Computed values

HSE06 (relaxed in HSE06) gives V_OH defect (one H inside an O vacancy) in a-In-Ga-Zn-O with In:Ga:Zn = 1:4:1 (remark: a learned potential made the glass; not checked against measurements; leaves out levels buried in the valence band; some of its traps are shallow in r2SCAN, and may ionise in a larger cell) a site-to-site spread (SD) of the occupied defect Kohn-Sham eigenvalue, charge state -1 of 0.42 eV.
DD-PBE0 predicts that oxygen vacancy in amorphous mixed In–Ga oxide, metal ratio In:Ga = 1:2 (remark: a learned potential made the glass; may be too deep; leaves out levels buried in the valence band; some of its traps are shallow in r2SCAN, and may ionise in a larger cell) has a site-to-site spread (SD) of the occupied defect Kohn-Sham eigenvalue, charge state 0 of 0.48 eV.
r²SCAN gives oxygen vacancy in amorphous mixed Ga–Zn oxide, metal ratio Ga:Zn = 5:1 (remark: a learned potential made the glass; probably too shallow; leaves out levels buried in the valence band) a site-to-site spread (SD) of the occupied defect Kohn-Sham eigenvalue, charge state 0 of 0.29 eV.
DD-PBE0 predicts that vacant O site in amorphous In–Ga–Zn oxide (In:Ga:Zn = 1:3:6) (remark: a learned potential made the glass; may be too deep; leaves out levels buried in the valence band; some of its traps are shallow in r2SCAN, and may ionise in a larger cell) has a site-to-site spread (SD) of the occupied defect Kohn-Sham eigenvalue, charge state 0 of 0.47 eV.
HSE predicts that V_OH defect (one H inside an O vacancy) in a-In-Ga-Zn-O with In:Ga:Zn = 4:2:3 (remark: a learned potential made the glass; not checked against measurements; leaves out levels buried in the valence band; some of its traps are shallow in r2SCAN, and may ionise in a larger cell) has a site-to-site spread (SD) of the occupied defect Kohn-Sham eigenvalue, charge state -1 of 0.31 eV.
HISS predicts that H at an interstitial site in amorphous Ga-Zn oxide (Ga:Zn = 1:2 at. ratio) (remark: a learned potential made the glass; not checked against measurements; leaves out levels buried in the valence band; some of its traps are shallow in r2SCAN, and may ionise in a larger cell) has a standard deviation over sites of the filled Kohn-Sham defect level (charge -1, as a hydroxyl beside two trapped electrons) of 0.52 eV.
HISS predicts that an O vacancy in amorphous In-Ga oxide (In:Ga = 3:1) (remark: a learned potential made the glass; leaves out levels buried in the valence band; some of its traps are shallow in r2SCAN, and may ionise in a larger cell) has a site-to-site spread (SD) of the occupied defect Kohn-Sham eigenvalue, charge state 0 of 0.43 eV.
HSE gives an O vacancy occupied by a single H atom in a-InGaZnO₄ (remark: a learned potential made the glass; not checked against measurements; leaves out levels buried in the valence band; some of its traps are shallow in r2SCAN, and may ionise in a larger cell) a site-to-site spread (SD) of the occupied defect Kohn-Sham eigenvalue, charge state -1 of 0.42 eV.
r²SCAN gives H at an interstitial site in amorphous In-Ga oxide (In:Ga = 1:1 at. ratio) (remark: a learned potential made the glass; not checked against measurements; leaves out levels buried in the valence band; some of its traps are shallow in r2SCAN, and may ionise in a larger cell) a standard deviation over sites of the filled Kohn-Sham defect level (charge -1, as a hydroxyl beside two trapped electrons) of 0.33 eV.
DD-PBE0 predicts that interstitial hydrogen in amorphous indium gallium zinc oxide (In:Ga:Zn = 1:1:2) (remark: a learned potential made the glass; not checked against measurements; leaves out levels buried in the valence band; some of its traps are shallow in r2SCAN, and may ionise in a larger cell) has a standard deviation over sites of the filled Kohn-Sham defect level (charge -1, as a hydroxyl beside two trapped electrons) of 0.45 eV.
HISS predicts that interstitial hydrogen in amorphous indium gallium zinc oxide (In:Ga:Zn = 10:1:1) (remark: a learned potential made the glass; not checked against measurements; leaves out levels buried in the valence band; some of its traps are shallow in r2SCAN, and may ionise in a larger cell) has a standard deviation over sites of the filled Kohn-Sham defect level (charge -1, as a hydroxyl beside two trapped electrons) of 0.49 eV.
DD-PBE0 gives H at an interstitial site in amorphous Ga-Zn oxide (Ga:Zn = 1:1 at. ratio) (remark: a learned potential made the glass; not checked against measurements; leaves out levels buried in the valence band; some of its traps are shallow in r2SCAN, and may ionise in a larger cell) a standard deviation over sites of the filled Kohn-Sham defect level (charge -1, as a hydroxyl beside two trapped electrons) of 0.42 eV.
DD-PBE0 gives interstitial H in amorphous In-Ga-Zn oxide (In:Ga:Zn = 2:2:1) (remark: a learned potential made the glass; not checked against measurements; leaves out levels buried in the valence band; some of its traps are shallow in r2SCAN, and may ionise in a larger cell) a standard deviation over sites of the filled Kohn-Sham defect level (charge -1, as a hydroxyl beside two trapped electrons) of 0.32 eV.
r²SCAN predicts that vacant O site in amorphous In–Ga–Zn oxide (In:Ga:Zn = 5:1:6) (remark: a learned potential made the glass; probably too shallow; leaves out levels buried in the valence band; some of its traps are shallow in r2SCAN, and may ionise in a larger cell) has a site-to-site spread (SD) of the occupied defect Kohn-Sham eigenvalue, charge state 0 of 0.29 eV.
HSE06 (relaxed in HSE06) predicts that oxygen vacancy in amorphous mixed In–Zn oxide, metal ratio In:Zn = 1:1 (remark: a learned potential made the glass; probably too shallow; leaves out levels buried in the valence band; some of its traps are shallow in r2SCAN, and may ionise in a larger cell) has a site-to-site spread (SD) of the occupied defect Kohn-Sham eigenvalue, charge state 0 of 0.30 eV.
DD-PBE0 gives O-vacancy defect in amorphous Ga₂O₃ (remark: a learned potential made the glass; may be too deep; leaves out levels buried in the valence band) a site-to-site spread (SD) of the occupied defect Kohn-Sham eigenvalue, charge state 0 of 0.39 eV.
HSE06 (relaxed in HSE06) gives vacant O site in amorphous In–Ga–Zn oxide (In:Ga:Zn = 5:1:3) (remark: a learned potential made the glass; probably too shallow; leaves out levels buried in the valence band; some of its traps are shallow in r2SCAN, and may ionise in a larger cell) a site-to-site spread (SD) of the occupied defect Kohn-Sham eigenvalue, charge state 0 of 0.30 eV.
r²SCAN gives an O vacancy in amorphous In-Ga-Zn oxide (In:Ga:Zn = 1:3:2) (remark: a learned potential made the glass; probably too shallow; leaves out levels buried in the valence band) a site-to-site spread (SD) of the occupied defect Kohn-Sham eigenvalue, charge state 0 of 0.23 eV.
HSE06 (relaxed in HSE06) predicts that vacant O site in amorphous In–Ga–Zn oxide (In:Ga:Zn = 2:1:2) (remark: a learned potential made the glass; probably too shallow; leaves out levels buried in the valence band; some of its traps are shallow in r2SCAN, and may ionise in a larger cell) has a site-to-site spread (SD) of the occupied defect Kohn-Sham eigenvalue, charge state 0 of 0.30 eV.
HISS gives V_OH defect (one H inside an O vacancy) in a-In-Ga-Zn-O with In:Ga:Zn = 2:1:1 (remark: a learned potential made the glass; not checked against measurements; leaves out levels buried in the valence band; some of its traps are shallow in r2SCAN, and may ionise in a larger cell) a site-to-site spread (SD) of the occupied defect Kohn-Sham eigenvalue, charge state -1 of 0.47 eV.
r²SCAN gives V_OH defect (one H inside an O vacancy) in a-In-Ga-Zn-O with In:Ga:Zn = 1:2:1 (remark: a learned potential made the glass; not checked against measurements; leaves out levels buried in the valence band; some of its traps are shallow in r2SCAN, and may ionise in a larger cell) a site-to-site spread (SD) of the occupied defect Kohn-Sham eigenvalue, charge state -1 of 0.35 eV.
HISS predicts that vacant O site in amorphous In–Ga–Zn oxide (In:Ga:Zn = 1:1:4) (remark: a learned potential made the glass; leaves out levels buried in the valence band; some of its traps are shallow in r2SCAN, and may ionise in a larger cell) has a site-to-site spread (SD) of the occupied defect Kohn-Sham eigenvalue, charge state 0 of 0.50 eV.
HSE06 (relaxed in HSE06) predicts that an O vacancy in amorphous In-Ga-Zn oxide (In:Ga:Zn = 2:1:3) (remark: a learned potential made the glass; probably too shallow; leaves out levels buried in the valence band; some of its traps are shallow in r2SCAN, and may ionise in a larger cell) has a site-to-site spread (SD) of the occupied defect Kohn-Sham eigenvalue, charge state 0 of 0.31 eV.
r²SCAN gives an O vacancy in amorphous In-Ga-Zn oxide (In:Ga:Zn = 4:1:1) (remark: a learned potential made the glass; probably too shallow; leaves out levels buried in the valence band; some of its traps are shallow in r2SCAN, and may ionise in a larger cell) a site-to-site spread (SD) of the occupied defect Kohn-Sham eigenvalue, charge state 0 of 0.26 eV.